crystal  space group  theory  formation energy [eV/atom]
tetragonal PtRuW₆  P4/mmm, #123  PBEsol  0.12